Simulation summary

Calculations on CdHg2Mn2O5 (R3m) (in the CdHg2Zn2O5 lattice) with r²SCAN yield a N(E) within ~0.2 eV of E_F of 0.182 states/eV per atom, a spin polarization near the Fermi level of 56.91 % and a max. atomic spin moment m_s of 3.962 Bohr magnetons.
Calculations on YSc2In2N5 (R-3m) (biaxially strained by -2.25% in the (0001) plane, cell otherwise fixed) with PBEsol yield a strain energy of 20.22 meV atom⁻¹ and a mean in-plane stress σ_∥ (positive = tensile) of -11.95 GPa.
With PBEsol, we obtain for AuNiO2 (R-3m) a total magnetic moment per atom of 0.2 μB/atom.
Calculations on ordered Cd0.5Hg0.5S (P3m1) (biaxially strained by +2.4% in the (0001) plane) with PBEsol yield a volume of 26 Å3/atom.
With PBEsol, we obtain for Cu6AuAl (P-6m2) a G_H of 49.19 GPa, a Hill-averaged Young's modulus of 133.9 GPa, a C11 of 234.4 GPa, a C12 of 142.5 GPa, a C13 of 105.3 GPa and a C33 of 274.0 GPa.
Calculations on Ga3AlPSb3 (Pmm2) with HSE06 yield a longitudinal sound speed in the polycrystalline material of 4.756 km s⁻¹, a speed of sound (shear waves, polycrystal) of 2.776 km s⁻¹ and a Debye characteristic temperature from elastic data of 306.9 K.
With LC-ωPBE+SOC, we obtain for ordered K1.5Li1.5P (R-3m) a calculated minimum direct band gap of 6.411 eV.
Calculations on BaLa3Pd (I4mm) (in the BaSr3Pd lattice) with r²SCAN yield a calculated band gap of 0.0 eV.
Calculations on NiAu2CuSn2 (Immm) (uniaxial [001] strain of +1.5%) with r²SCAN yield a N(E) within ~0.2 eV of E_F of 0.404 states/eV per atom, a strain energy of 1.435 meV atom⁻¹ and a stress along the uniaxial loading direction (positive for tension) of 1.792 GPa.
Calculations on CsNaMoCl6 (P312) (biaxially strained by -2.4% in the (0001) plane) with HSE06 yield a calculated band gap of 1.5 eV.
With r²SCAN, we obtain for CdPb2S3 (Immm) (biaxially strained by +0.8% in the (001) plane) (remark: without LO-TO splitting) a highest optical phonon frequency at Γ of 234 cm-1.
Calculations on SrMgAu2Zn2 (P-3m1) with HISS yield a calculated band gap of 0.0 eV.
Calculations on A15 Cr3Ir with optB88-vdW yield a heat of formation of -0.1 eV per atom.
With HSE06, we obtain for zinc-blende ZnS (F-43m) (-3% biaxial strain in the (111) plane, other dimensions held) a calculated band gap of 3.6 eV. When unstrained ZnS (β, F-43m) is measured, the band gap is 3.66 eV.
With r²SCAN, we obtain for Zr2TaNbO8F2 (P2) a lowest optical-branch frequency at the BZ center (negative for an imaginary mode) of 96.30 cm-1.
With LDA, we obtain for In4BiP3 (P-43m) a heat of formation of -0.1 eV per atom.
Calculations on NaLaScNbO6 (R3) with EV93 yield an effective mass of electrons of 2.78 m_e.
With MACE-MPA-0 (machine-learned potential), we obtain for ScGa2AlN4 (P-4m2) (biaxially strained by -3% in the (110) plane) a strain energy of 14.24 meV atom⁻¹ and a mean in-plane stress σ_∥ (positive = tensile) of -6.635 GPa.
With PET-OMat-S (machine-learned potential), we obtain for Nb2CuCS2 (P3m1) (-1% biaxial strain in the (11-20) plane) a strain energy of 2.670 meV atom⁻¹ and a mean in-plane stress σ_∥ (positive = tensile) of -2.822 GPa.
Calculations on Pb3GeS3Se (Pmmm) (in the SnPb3S3Se lattice) with mBEEF yield a calculated band gap of 0.5 eV.
With optB88-vdW, we obtain for Al2GaAs3 (R3) a volume of 24 Å3/atom.
Calculations on SnGe5S2Te4 (Cm) (+2% axial strain along [100] at fixed cross-section) with r²SCAN (remark: without LO-TO splitting) yield a highest optical phonon frequency at Γ of 226 cm-1.
With r²SCAN, we obtain for AuAlF6 (R-3) a volume of 12 Å3/atom.
Calculations on B4PAsSb2 (R3m) (uniaxial [11-20] strain of +0.5%) with HSE06 yield an average transverse strain of -0.070 %.